First-principles data

o-Hf0.5Zr0.5O2 (Pca2_1) anion-doped with Se on 1.56% of the anion sublattice, unstressed, a single quasi-random Hf16Zr16O63Se supercell, uniform P reversal in which polar and spacer layers trade places by DFT (LDA) (remark: not checked against measurements) → end-point energy difference of the switching path (final minus initial) at fixed dopant arrangement 29.7 meV per formula unit, spontaneous polarisation along c, taken as half the switched charge 53.4 μC/cm²
GaAs, interstitial rhodium atom, total magnetic moment 1 μB for q = 0 and 0 μB for q = -1 by HISS + one-dimensional multiphonon theory with HSE06 coupling (remark: one vibration describes it poorly; other routes probably dominate; such values missed their lab check badly, and real capture can be far faster) → σn (direct multiphonon, 300 K, q = 0) 4.9e-23 cm²
HfO2 in Pca21, Al on Hf's site next to Ta on Hf's site, charge -1, spin 1/2, about C1 symmetry, nucleus: O with 1 Ta at 2.04 Å and 2 Hf at 2.10 to 2.15 Å, 2.04 Å from the atom with the most spin by PBEsol on HSE06 geometries (remark: the electron may be partly the host's own) → ¹⁷O Fermi contact term 4.45 MHz, A_dip(¹⁷O) (A∥ = A_iso + 2A_dip) -3.43 MHz, ¹⁷O quadrupolar coupling constant CQ 2.33 MHz, Voronoi atomic spin population ρ 0.045 electrons
adsorbate-free Al(111), B atom (in BH2; bonded to 2 H, and to 3 Al of the surface) of the adsorbed product of the step BH3 → BH2* + H*, surface concentration Γ = 0.91 nm⁻² by r²SCAN+rVV10 (remark: the product may have lower forms) → d_min(B–H) 1.20 angstrom, largest bonded B–H distance 1.24 angstrom, d_min(B_ads–Al_surf) 2.15 angstrom, largest B(adsorbate)–Al(surface) bond distance 2.18 angstrom, height along the surface normal, measured from the adsorbate-free slab's topmost heavy atom 1.4 angstrom
interstitial H near the interface of amorphous HfO2 on amorphous Al2O3, 1.1 Å into the amorphous Al2O3 from interface 1, bonded to 1 O at charge +1, bonded to 1 Al + 1 Hf at charge -1 by TASK (remark: one site in one model; its depth differs with its charge; the same calculation in HSE06 missed its lab check) → effective Hubbard correlation energy U of the defect at charge 0 -3.79 eV
Zr at the Σ13 (510)[001] symmetric tilt grain boundary in fcc Cu, most stable site, one solute atom per 0.98 nm² by DFT-r2SCAN → distance from the Zr solute to the nearest Cu atom 2.73 angstrom, atoms-in-molecules (AIM) charge of the Zr solute atom 1.66 e, Voronoi volume VV of solute Zr 15.8 Å3
clean TiN(100) surface, N atom (in C9H17HfN2; bonded to 2 C and Hf, and to Ti of the surface; one of 2 alike) of the adsorbed product of the step HfCp(NMe2)3 → Hf(C5H5)(NMe2)2* + NMe2*, surface concentration Γ = 0.86 nm⁻² by r²SCAN ΔSCF on r²SCAN+rVV10 geometries (remark: not checked against measurements; the program warned about the relaxation's electronic state; the product may have lower forms; the hole is probably overscreened in this small cell) → core-level N 1s binding-energy shift (relative to N bonded to 2 C and Hf in gaseous HfCp(NMe2)3, a mean over 3 such atoms, after adding the adsorbate-free surface's work function) -0.93 eV, final-state (screening) part of the N 1s shift (relative to N bonded to 2 C and Hf in gaseous HfCp(NMe2)3, a mean over 3 such atoms, after adding the adsorbate-free surface's work function) -1.97 eV
an extra S atom in amorphous Ti35Al15N50, in one cell, at the highest saddle of the easiest endless path, with nearby atoms N 1.69, Ti 2.28, Ti 2.31, Ti 2.40 Å away, without zero-point energy by DFT-r2SCAN (remark: not checked against measurements; a most stable site has a host atom moved to another place, and a lower one may have been missed; an unconverged hop may be higher; for H in metallic glasses such barriers are mostly above the measured ones; a learned potential made the glass) → activation energy for diffusion Qd 4.85 eV